First-principles data

bare Ir(111), surface Ir atom (bonded to 9 Ir, and to N of the adsorbate; 0.1 Å above the adsorbate-free surface's top heavy atom; one of 3 alike) beside the adsorbed product of the step NMe2* → NMe* + CH3* (earlier: NMe2 is adsorbed alone), coverage 0.98 per nm² | r²SCAN ΔSCF on r²SCAN+rVV10 geometries (remark: its lab check passed, but had no case like this; the product may have lower forms) | core-level Ir 4f7/2 binding energy (from the Fermi level, calibrated to one measured line): 60.58 eV | core-level Ir 4f7/2 binding-energy shift (relative to the substrate's own line): -0.23 eV | initial-state part of the Ir 4f7/2 shift (relative to the substrate's own line): -0.30 eV | final-state (screening) part of the Ir 4f7/2 shift (relative to the substrate's own line): 0.07 eV